Simulation summary

We ran r²SCAN on SrFe4P12 (space group Im-3) and found that its N_4d(E_F) of Sr in states/(eV·Sr atom) is 0.082, its N_3d(E_F) of Fe in states/(eV·Fe atom) is 1.24 and its N_3p(E_F) of P in states/(eV·P atom) is 0.15.